Computed values

FePtTe4 (P2/m) was studied in r2SCAN+rVV10, where its average QTAIM atomic volume of Fe equals 12.6 Å^3, its average QTAIM atomic volume of Pt equals 20.8 Å^3 and its average QTAIM atomic volume of Te equals 28.7 Å^3.

Within DFT-r2SCAN, NdNiO3 (Pnma) is found to have a spin-wave stiffness of 521 meV Å² and a micromagnetic exchange stiffness of 3.7 pJ/m.